{"compound": "ZrTiZnGa", "space_group": "I-4m2", "method": "PET-OMat-S (machine-learned potential)", "formation energy from the elements [eV atom⁻¹]": -0.37}
{"compound": "TeP2O6F2", "space_group": "P-3", "method": "HSE06+D3", "calculated energy gap [eV]": 5.13}
{"compound": "Ag15P4S16Cl3", "space_group": "I-43d", "system": "biaxially strained by +1.5% in the (110) plane", "method": "PET-OMAD-S (machine-learned potential)", "remark": "doubtful: the cells may differ in a second way, such as a distortion that only some of them made, so their differences needn't come from the stated change", "strain energy [meV atom⁻¹]": 0.159, "⟨σ∥⟩ (tension positive) [GPa]": 0.517}
{"compound": "PbGe4SiN8", "space_group": "I-4", "method": "DFT-PBEsol", "bulk modulus [GPa]": 173}
{"compound": "WSnO5", "space_group": "C2", "method": "DFT (r2SCAN)", "formation energy from the elements [eV atom⁻¹]": -2.03}
{"compound": "ScAuBrI3", "space_group": "P1", "method": "PET-OMat-S+D3(BJ) (machine-learned potential)", "remark": "without LO-TO splitting", "highest Γ-point phonon frequency [cm^-1]": 310}
{"compound": "TaTlF6", "space_group": "R-3m", "method": "hybrid DFT (HSE06)", "strong-absorption onset (α = 10 μm⁻¹) [eV]": 7.381, "power reflection coefficient at 589 nm [%]": 4.212, "589 nm refractive index": 1.516, "optical extinction coefficient at a wavelength of 589 nm": 0.000, "193 nm refractive index": 1.771, "optical extinction coefficient at a wavelength of 193 nm": 0.000}
{"compound": "LaBaNaBr6", "space_group": "P3", "method": "DFT (r2SCAN)", "cell volume per atom [Å^3/atom]": 31.0}